With LDA, we obtain for rhombohedral PbSnTe₂ in R3m, no. 160 (uniaxial strain ε = -1.2% along [1-100]) a strain-induced change in total energy of 0.615 meV atom⁻¹ and a σ_uniaxial (tensile > 0) of -0.482 GPa.
With PET-OMAD-S+D3(BJ) (machine-learned potential), we obtain for Cd3STe2 in Imm2 (-3% biaxial strain in the (001) plane) a strain-induced change in total energy of 7.162 meV atom⁻¹ and a direction-averaged in-plane stress σip (positive for tension) of -1.301 GPa.
Calculations on hexagonal GaBNAs in P-6m2, no. 187 (+1% isotropic strain within the (0001) plane) with PET-OMAD-S+D3(BJ) (machine-learned potential) yield a strain-induced change in total energy of 4.790 meV atom⁻¹ and a direction-averaged in-plane stress σip (positive for tension) of 4.963 GPa.
Calculations on tetragonal AgHg₂InSe₄ in I-42m, no. 121 (-1% isotropic strain within the (001) plane) with SCAN+rVV10 yield a strain-induced change in total energy of 0.731 meV atom⁻¹ and a direction-averaged in-plane stress σip (positive for tension) of -0.385 GPa.
With SevenNet-l3i5 (machine-learned potential), we obtain for half-Heusler LiZnP (-3% (111) biaxial strain, out-of-plane dimension fixed) a strain-induced change in total energy of 15.75 meV atom⁻¹ and a direction-averaged in-plane stress σip (positive for tension) of -5.675 GPa.
With r2SCAN+D3(BJ)-ATM, we obtain for SnGeSiO6 in P312 (-4.5% biaxial strain in the (0001) plane) a strain-induced change in total energy of 70.69 meV atom⁻¹ and a direction-averaged in-plane stress σip (positive for tension) of -27.84 GPa.
With PBEsol, we obtain for tetragonal CaAl₂Te₄ in P4/nbm, no. 125 (-1% isotropic strain within the (001) plane) a strain-induced change in total energy of 1.174 meV atom⁻¹ and a direction-averaged in-plane stress σip (positive for tension) of -0.638 GPa.
With r2SCAN, we obtain for triclinic KSnS₃ in P-1, no. 2 (-4.5% isotropic strain within the (001) plane) a strain-induced change in total energy of 11.13 meV atom⁻¹ and a direction-averaged in-plane stress σip (positive for tension) of -1.431 GPa.
Calculations on 2H-WSe₂ ([11-20], [1-100] shear strain component = +3.6%) with r2SCAN+D3(BJ) yield a strain-induced change in total energy of 6.721 meV atom⁻¹ and a shear stress τ of 2.909 GPa.
With PBEsol, we obtain for orthorhombic Cs₂Pd₂PtSe₄ in Fmmm, no. 69 (+1.5% isotropic strain within the (010) plane) a strain-induced change in total energy of 1.189 meV atom⁻¹ and a direction-averaged in-plane stress σip (positive for tension) of 0.438 GPa.
Calculations on rhombohedral InAlS₃ in R3m, no. 160 (+2.25% isotropic strain within the (0001) plane) with vdW-DF2 yield a strain-induced change in total energy of 8.395 meV atom⁻¹ and a direction-averaged in-plane stress σip (positive for tension) of 2.334 GPa.
Calculations on 3R delafossite YCuO₂ (uniaxial strain ε = -1% along [11-20]) with PET-MAD-S 1.6+D3(BJ) (machine-learned potential) yield a strain-induced change in total energy of 0.725 meV atom⁻¹ and a σ_uniaxial (tensile > 0) of -1.537 GPa.